DFT results

| Compound | System | Method | Remark | Stable charge across the gap of Si0.75Ge0.25 [e] |
|---|---|---|---|---|
| O vacancy with added 2 H near the interface of HfO2/SiO2 on Si0.75Ge0.25(001) strained to Si | 0.1 Å into the amorphous SiO2 from interface 1, the upper (001) face of Si0.75Ge0.25 against SiO2 | DFT-r2SCAN | one site in one model; shallow levels aren't counted | 0.00 |